{"formula": "ordered Ba0.25Ca0.75S", "sg": "No. 123", "xc": "DFT-LDA", "heat of formation [eV per atom]": -2.2}
{"formula": "Al2 La2 Sr1", "sg": "No. 65", "xc": "GGA-PBEsol", "heat of formation [eV per atom]": -0.2}
{"formula": "N1 Sc1 Zr2", "sg": "No. 65", "xc": "r²SCAN+SOC", "heat of formation [eV per atom]": -1.0}
{"formula": "Ga1 Hf2 Si3", "sg": "No. 166", "xc": "PET-OMAD-S (machine-learned potential)", "heat of formation [eV per atom]": -0.3}